Simulation summary

The reaction Ti* + 2 Zn(CH3)2(g) → [2 Zn in Ti's place]* + Ti(CH3)4(g) at a top Ti atom (originally bonded to 5 O) on bare anatase TiO2(101) surface (1.55 nm^2 surface supercell) was studied in r²SCAN+rVV10 (remark: not checked against measurements), where its ΔE_rxn of the conversion equals 3.24 eV.
Within rev-vdW-DF2//r²SCAN+rVV10, the reaction Ge* + NbF5(g) → [1 Nb in Ge's place, with 1 F adsorbed]* + GeF4(g) at a top Ge atom (originally bonded to 5 O) on adsorbate-free rutile-type GeO2(110) (1.43 nm^2 surface supercell) (remark: not checked against measurements; sensitive to the slab's thickness) is found to have a ΔE_rxn of the conversion of -0.03 eV.